Simulation summary

Sn2Ti3Sb2(001) (space group C2/m), t_film = 10.7 Å | PBE | theoretical band gap 0.00 eV
ordered SnTe0.25S0.25Se0.5, isolated sheet | LDA (remark: doubtful: the cell and its end members may not have kept one structure) | energy of mixing from Sn2SSe and Sn2TeSe as such sheets 20.45 meV/atom